{"formula": "LaBiAl2O6", "sg": "R32", "xc": "PBEsol", "directionally averaged hole effective mass (harmonic mean) [m0]": 1.795}